| crystal | case | functional | remark | log10 of the equilibrium fractional coverage by the intact molecule, ignoring reactions (250 °C) |
|---|---|---|---|---|
| a-SiO2 (4.1 OH/nm²) | (benzene)(1,3-cyclohexadiene)ruthenium adsorbed on a full inhibitor layer of (dimethylamino)trimethylsilane (bound by SiMe3(NMe2) + H* → SiC3H9* + C2H7N; 2.8 per nm²), 10 Pa gas pressure, 1.45 nm² cell | transition-state theory on optB88-vdW//r²SCAN+rVV10 | not checked against measurements; one patch of a glass that a learned potential made; the slab has a lower form; with estimated vibrations | -6.6 |
| a-Si3N4 slab terminated by NH2 (4.3 nm⁻²) and NH (4.3 nm⁻²) | pyrrole adsorbed, 10 Pa gas pressure, 1.16 nm² cell | transition-state theory on HSE06-D3(BJ)//r²SCAN+rVV10 | not checked against measurements; one patch of a glass that a learned potential made; the slab has a lower form | -4.5 |